| Crystal | Symmetry | System | Theory | Remark | Result |
|---|---|---|---|---|---|
| GaAl$_3$As$_3$Bi | #160 | Zn incorporated on the Ga sublattice, 1-in-4 replacement | LDA | doubtful: it includes the strain energy of another functional's geometry | ΔE$_{sub}$ 0.23 eV |
| PtNi$_3$ | #65 | Cu incorporated on the Ni sublattice (next to 8 Ni and 4 Pt), 4.17% Cu-doped | PBEsol | doubtful | M$_{tot}$ per cell 16.74 μ_B |
| TaSi$_2$(001) | #139 | 12.2 Å thin film | PBEsol | - | specific surface energy 2.15 J/m2 |
| Ge3N4 | I-43d | neutral Ge interstitial, 28-atom cell, N-rich | LAK | doubtful: it includes the strain energy of another functional's geometry | energy of formation 9.54 eV |
| InAlAsSb(11$\bar{2}$0) | #160 | 6.5 Å thin film | PBE | - | specific surface energy 0.42 J/m2 |
| BaZrAg$_2$Sb$_4$ | #99 | W incorporated on the Zr sublattice, 1-in-4 replacement | PBEsol | - | density of states N(E) averaged over approximately E$_F$ ± 0.4 eV 0.415 states/eV per atom |
| InGaN$_2$ | - | film with its surfaces parallel to the (11$\bar{2}$0) planes, ≈8-Å-thick layer with the outermost In substituted by As, indices in the ordered crystal's lattice basis | PBEsol | - | CBM depth below vacuum 3.91 eV |
| Pd$_5$Ni(10$\bar{1}$0) | #164 | 9.6 Å thin film | LDA | - | total magnetic moment per atom 0.30 μB/atom |